Calculations on Ag2AuGe2Si3P6 [I-42m] with r2SCAN meta-GGA yield an E_form of -0.16 eV/atom.
Calculations on orthorhombic Ti6NiSr18Ge2O36 [Fmmm] with HSE06 hybrid DFT yield a calculated electronic band gap of 2.17 eV.
With r2SCAN meta-GGA, we obtain for cubic Be3Al2Th3O12 (beryllium aluminum thorium oxide) [Ia-3d] a mean atomic volume of 10.8 A^3/atom.
With r²SCAN+rVV10, we obtain for rhombohedral BiSbSe3 [R3m] an E_form of -0.35 eV/atom.